First-principles data

(110) ZnRu2W surface (space group #225), 4.3 Å thin film by PET-OMat-S (machine-learned potential) -> surface energy 2.23 J/m^2